## Cl5 Rb1 Tl2 V1 (Immm)
r²SCAN+U+rVV10 results
electron effective mass along the a axis: 1.4 m0
electron effective mass me* along the b direction: 2.3 m0
electron m* (∥ c): 2.3 m0

## RbCa2CeCl8 (P2/m)
r²SCAN+U results
me* at 2° from [101̄]: 32 m0